Simulation summary

Within rSCAN, α-GeTe (+1.5% biaxial strain parallel to (0001)) is found to have a directional harmonic mean hole mass ⟨1/m$_{h}$*⟩⁻¹ of 0.231 m_0, an E$_{strained}$ − E$_{unstrained}$ of 3.403 meV/atom and an average in-plane stress (tensile positive) of 1.344 GPa. In experiments on GeTe (R3m), the hole mass is 0.3 m_e (2e+20 carriers per cm³, density-of-states).
TiZrO$_{4}$ (Pc, No. 7) was studied in DFT (LDA) (remark: doubtful), where its directional harmonic mean hole mass ⟨1/m$_{h}$*⟩⁻¹ equals 2.700 m_0.
SnSi$_{3}$O$_{8}$ (C2, No. 5) (+3% strain along the [010] axis, no transverse cell relaxation) was studied in DFT-PBEsol (remark: doubtful), where its directional harmonic mean hole mass ⟨1/m$_{h}$*⟩⁻¹ equals 4.913 m_0.
Within DFT (LDA), Li2NbBiO6 (R3) (-1% uniaxial strain along [0001]) is found to have a directional harmonic mean hole mass ⟨1/m$_{h}$*⟩⁻¹ of 2.032 m_0, an E$_{strained}$ − E$_{unstrained}$ of 0.571 meV/atom and a uniaxial tensile stress (negative in compression) of -1.160 GPa.